| compound | case | theory | remark | initial-state In 1s binding-energy shift (relative to its element's mean in the defect-free film) [eV] | initial-state In 1s binding-energy shift (relative to the same atom without the defect) [eV] |
|---|---|---|---|---|---|
| amorphous indium gallium zinc oxide with an atomic ratio of In:Ga:Zn = 2:1:1 | In atom (bonded to 4 O; to 5 O without the defect; 2.68 Å from the defect) at an O vacancy holding one H (charge +1; as H on metal; the missing O was bonded to 4 In; nearest metals In at 2.0 Å, In at 2.3 Å, In at 2.5 Å, In at 2.7 Å and In at 3.6 Å) | DFT (r2SCAN) | not checked against measurements; a learned potential made the glass; without the cell's charged background, about 0.2 eV higher per unit of positive charge; with the core hole its sign may differ | 0.37 | 0.15 |
| a-InGaZnO4 (cooling rate 3 K/ps) | In atom (bonded to 6 O; 3.90 Å from the defect) at an O vacancy holding one H (charge +1; as H on metal; the missing O was bonded to 1 In, 1 Ga and 1 Zn; nearest metals In at 1.7 Å, Ga at 2.1 Å, Zn at 2.2 Å, Zn at 2.8 Å and Ga at 3.0 Å) | DFT (r2SCAN) | not checked against measurements; a learned potential made the glass; without the cell's charged background, about 0.2 eV higher per unit of positive charge; with the core hole its sign may differ | 0.04 | -0.04 |
| amorphous In-Ga-O with In:Ga = 2:1 | In atom (bonded to 5 O; 3.69 Å from the defect) at an O vacancy (charge +2; the missing O was bonded to 2 In and 1 Ga; nearest metals Ga at 1.8 Å, In at 2.5 Å, In at 2.6 Å, In at 2.9 Å and In at 3.4 Å) | DFT (r2SCAN) | not checked against measurements; a learned potential made the glass; includes a lasting rearrangement of the glass; without the cell's charged background, about 0.2 eV higher per unit of positive charge; with the core hole its sign may differ | -0.67 | 0.00 |
| amorphous indium gallium zinc oxide with an atomic ratio of In:Ga:Zn = 4:2:3 | In atom (bonded to 6 O; 3.61 Å from the defect) at interstitial H (charge -1; as a hydroxyl; nearest metals Zn at 2.4 Å, Zn at 2.6 Å, Ga at 2.7 Å, In at 2.8 Å and In at 2.8 Å) | DFT (r2SCAN) | not checked against measurements; a learned potential made the glass; metals trap two of the electrons, and in HSE06 such forms are almost never as stable as charge +1; without the cell's charged background, about 0.2 eV higher per unit of positive charge; with the core hole its sign may differ | -0.28 | -0.05 |